Task: estimate the HISS + transition-state theory with a kT/h prefactor result for an O vacancy near the interface of SiO2 on Si(001) (model 2) (1.4 Å into the Si from interface 1, total charge +1, reaction: Si-H-Si → Si-Si + H on a nearby anion) (remark: one path at one site in one model; not checked against measurements).
Answer: order of magnitude, log10(k/s⁻¹), of the forward rate with zero-point vibrational energy correction at 125 °C -10.3, order of magnitude, log10(k/s⁻¹), of the forward rate with zero-point vibrational energy correction at 400 °C -0.6, log10(k$_{reverse}$ [s⁻¹]) at 125 °C, incl. ZPE -1.2 and log10(k$_{reverse}$ [s⁻¹]) at 400 °C, incl. ZPE 4.8

Task: estimate the r2SCAN+rVV10 + transition-state theory with a kT/h prefactor result for a Si₂Ge-back-bonded Ge dangling bond near the interface of SiO$_2$ with strain-free Si$_{0.25}$Ge$_{0.75}$(001) (1.4 Å into the Si0.25Ge0.75 from interface 1, total charge 0, reaction: Ge• + H2 → Ge-H + H) (remark: one path at one site in one model; the released atom ends up bonded, not free; the same calculation in HSE06 missed its lab check).
Answer: order of magnitude, log10(k/s⁻¹), of the forward rate with zero-point vibrational energy correction at 125 °C -2.2, order of magnitude, log10(k/s⁻¹), of the forward rate with zero-point vibrational energy correction at 400 °C 4.2, log10(k$_{reverse}$ [s⁻¹]) at 125 °C, incl. ZPE 1.2 and log10(k$_{reverse}$ [s⁻¹]) at 400 °C, incl. ZPE 6.2

Task: estimate the HISS + transition-state theory with a kT/h prefactor result for near-interfacial V_O in an amorphous HfO$_2$/InGaZnO$_4$ bilayer, both layers amorphous (0.5 Å into the amorphous InGaZnO4 from interface 2, total charge +2, reaction: H in the O vacancy + H on a nearby anion → the vacancy + H2) (remark: one path at one site in one model; the reactants have a lower arrangement; not checked against measurements).
Answer: order of magnitude, log10(k/s⁻¹), of the forward rate with zero-point vibrational energy correction at 125 °C 5.2 and order of magnitude, log10(k/s⁻¹), of the forward rate with zero-point vibrational energy correction at 400 °C 8.6

Task: estimate the RPBE + transition-state theory with a kT/h prefactor result for a Si dangling bond bonded to two Si atoms and one Ge atom near the interface of a HfO$_2$/SiO$_2$ gate stack on strained Si$_{0.75}$Ge$_{0.25}$(001), Si$_{0.75}$Ge$_{0.25}$ at the in-plane lattice constant of Si (0.4 Å into the Si0.75Ge0.25 from interface 1, the upper (001) face of Si0.75Ge0.25 against SiO2, total charge 0, reaction: among the atoms of Si• + HF, a step that breaks Ge-Si, Hf-F and O-H and forms Si-F and Si-H) (remark: one path at one site in one model; a more direct path may be much lower; not checked against measurements).
Answer: order of magnitude, log10(k/s⁻¹), of the forward rate with zero-point vibrational energy correction at 125 °C -16.8, order of magnitude, log10(k/s⁻¹), of the forward rate with zero-point vibrational energy correction at 400 °C -4.4, log10(k$_{reverse}$ [s⁻¹]) at 125 °C, incl. ZPE -8.7 and log10(k$_{reverse}$ [s⁻¹]) at 400 °C, incl. ZPE 0.4

Task: estimate the r2SCAN+rVV10 + transition-state theory with a kT/h prefactor result for host Al-O bond close to the interface of an amorphous Al$_2$O$_3$ film on amorphous InGa$_3$Zn$_2$O$_8$ (1.9 Å into the amorphous Al2O3 from interface 1, total charge 0, reaction: Al-O + H2 → Al-H + H-O) (remark: one path at one site in one model; the bonds that change differ from those named; not checked against measurements).
Answer: order of magnitude, log10(k/s⁻¹), of the forward rate with zero-point vibrational energy correction at 125 °C 2.8 and order of magnitude, log10(k/s⁻¹), of the forward rate with zero-point vibrational energy correction at 400 °C 7.1

Task: estimate the RPBE + transition-state theory with a kT/h prefactor result for an N dangling bond (backed by three Ga) near the interface of Si3N4 on the polar faces of GaN (0.9 Å into the GaN from interface 2, the N face, (000-1), of GaN against Si3N4, total charge 0, reaction: N-H → bare N + H on a nearby anion) (remark: one path at one site in one model; not checked against measurements).
Answer: order of magnitude, log10(k/s⁻¹), of the forward rate with zero-point vibrational energy correction at 125 °C 10.5 and order of magnitude, log10(k/s⁻¹), of the forward rate with zero-point vibrational energy correction at 400 °C 11.7

Task: estimate the HISS + transition-state theory with a kT/h prefactor result for an O vacancy near the interface of amorphous SiO2 on amorphous InGaZnO4 (model 2) (1.8 Å into the amorphous SiO2 from interface 1, total charge 0, reaction: Si-Si + H2 → Si-H + H-Si) (remark: one path at one site in one model; may include a change elsewhere in the stack; not checked against measurements).
Answer: order of magnitude, log10(k/s⁻¹), of the forward rate with zero-point vibrational energy correction at 125 °C -8.7, order of magnitude, log10(k/s⁻¹), of the forward rate with zero-point vibrational energy correction at 400 °C 0.3, log10(k$_{reverse}$ [s⁻¹]) at 125 °C, incl. ZPE -33.9 and log10(k$_{reverse}$ [s⁻¹]) at 400 °C, incl. ZPE -14.5

Q: What does HSE06 + transition-state theory with a kT/h prefactor give for an O vacancy near the interface of amorphous HfO2 on amorphous InGaZn4O7 (1.0 Å into the amorphous HfO2 from interface 1, total charge +2, reaction: H in the O vacancy + H on a nearby anion → the vacancy + H2) (remark: one path at one site in one model; an end point may not be fully relaxed; not checked against measurements)?
A: The order of magnitude, log10(k/s⁻¹), of the forward rate with zero-point vibrational energy correction at 125 °C is 9.2 and the order of magnitude, log10(k/s⁻¹), of the forward rate with zero-point vibrational energy correction at 400 °C is 10.9.